Calculated properties

| Crystal | Symmetry | System | Theory | Result | expt. |
|---|---|---|---|---|---|
| Zr4Pd4In2BiSb | I-4 | +1% biaxial strain in the (001) plane | HSE | lattice constant a 6.423 Å; lattice constant c 12.66 Å; density 8.592 g/cm³; mean distance to the nearest neighbour 2.743 Å; shortest distance from Bi to its first shell of neighbours 2.788 Å; longest distance from Bi to its first shell of neighbours 2.788 Å | - |
| rhombohedral F$_{6}$GaRu | R$\bar{3}$, #148 | - | r²SCAN | lattice constant a 4.954 Å; lattice constant c 13.42 Å; density 4.972 g/cm³ | - |
| monoclinic BaO$_{5}$Ti$_{2}$ | C2/m, #12 | under 8 GPa pressure | r²SCAN | lattice constant a 16.73 Å; lattice constant b 3.861 Å; lattice constant c 9.231 Å; density 5.372 g/cm³; mean distance to the nearest neighbour 1.959 Å; shortest distance from O to its first shell of neighbours 1.723 Å | BaO5Ti2 (monoclinic, C2) at ambient pressure: density 5.2 g/cm³ (single crystal) |
| hexagonal GaN$_{2}$NiTi$_{4}$ | P$\bar{6}$m2, #187 | - | r²SCAN | lattice constant a 2.973 Å; lattice constant c 12.94 Å; density 5.831 g/cm³; mean distance to the nearest neighbour 2.230 Å | - |
| monoclinic ordered LiSrAs$_{0.75}$P$_{0.25}$ | Pm, #6 | under 1 GPa pressure | HSE | lattice constant a 7.530 Å; lattice constant b 4.452 Å; lattice constant c 7.947 Å; density 3.951 g/cm³; mean distance to the nearest neighbour 2.788 Å; shortest distance from As to its first shell of neighbours 2.637 Å | - |
| rhombohedral BiO$_{6}$Sr$_{3}$ | R$\bar{3}$, #148 | - | r²SCAN | lattice constant a 6.222 Å; lattice constant c 14.80 Å; density 5.700 g/cm³; mean distance to the nearest neighbour 2.215 Å | - |
| Mn3FeCo2Ni6 | Pmm2 | -2% biaxial strain in the (001) plane | GGA-PBEsol | lattice constant a 3.473 Å; lattice constant b 4.805 Å; lattice constant c 7.489 Å; density 9.176 g/cm³; mean distance to the nearest neighbour 2.400 Å; shortest distance from Co to its first shell of neighbours 2.403 Å | - |
| Mg2CuAlSe4 | I-42m | - | r²SCAN | lattice constant a 5.763 Å; lattice constant c 11.48 Å; density 3.962 g/cm³; mean distance to the nearest neighbour 2.448 Å | - |